Simulation summary

Task: estimate the LDA result for a neutral Zr vacancy in Zr2Sn (I4/mcm) (24-atom cell, Zr-rich) (remark: doubtful: it includes the strain energy of another functional's geometry).
Answer: formation energy 3.6 eV

Q: What does PBEsol give for a Cd<sub>Ta</sub> center in L12 TaRh<sub>3</sub> (1 in 8)?
A: The density of states within about 0.4 eV of the Fermi level is 0.703 states/eV per atom.

Q: What does r2SCAN give for an Al<sub>Cd</sub> center in Fr<sub>2</sub>CdSe<sub>2</sub> (Ibam) (1 in 6)?
A: The substitution energy is 0.5 eV.

Q: What does PBEsol give for a Li<sub>Na</sub> center (site 2 of 2) in Na<sub>2</sub>SrSnI<sub>6</sub> (R3) (1 in 6)?
A: The calculated widest gap near the Fermi level is 2.916 eV and the calculated gap between filled and empty levels is 2.916 eV.

Q: What does PET-OMat-S (machine-learned potential) give for V2Fe (P-3m1)?
A: The shear modulus (Hill average) is 85.60 GPa, the Young's modulus (Hill average) is 224.4 GPa, the elastic constant C11 is 302.7 GPa, the elastic constant C12 is 134.0 GPa, the elastic constant C13 is 153.5 GPa and the elastic constant C33 is 289.7 GPa.

Q: What does rVV10 give for a two-dimensional crystal of Ta<sub>2</sub>CrS<sub>6</sub> (C2/m) (1 layer)?
A: The formation energy is -1.0 eV per atom.

Q: What does MACE-MPA-0 (machine-learned potential) give for SnSi2Ge6C (Cm)?
A: The longitudinal speed of sound in a polycrystal is 4.654 km/s, the transverse speed of sound in a polycrystal is 2.481 km/s and the elastic Debye temperature is 298.7 K.

Task: estimate the PBEsol result for a neutral Sn vacancy in SnSi5C6 (P-4m2) (48-atom cell) (remark: doubtful: the moment doesn't fit the electron count, so bands are partly filled on this k-mesh).
Answer: calculated gap between filled and empty levels 0.000 eV

Q: What does TASK give for a Sn<sub>As</sub> center in ordered Cs<sub>1.5</sub>Li<sub>1.5</sub>As (R-3m) (1 in 8)?
A: The net spin moment of the cell is 1 μB and the largest spin moment on one atom is 0.211 μB.

Q: What does HSE06 give for the MgNi<sub>3</sub>(0001) surface (P6<sub>3</sub>/mmc) (4.1 Å film)?
A: The calculated band gap is 0.0 eV.

Task: estimate the revTPSS result for the (110) surface of NaSrAs (F-43m) (12.6 Å film).
Answer: ionization energy 3.6 eV

Q: What does LDA give for the (100) surface of Cd3Zn2S5 (C2) (8.9 Å film) (remark: doubtful: it includes the strain energy of another functional's geometry)?
A: The surface energy is 1.1 J/m².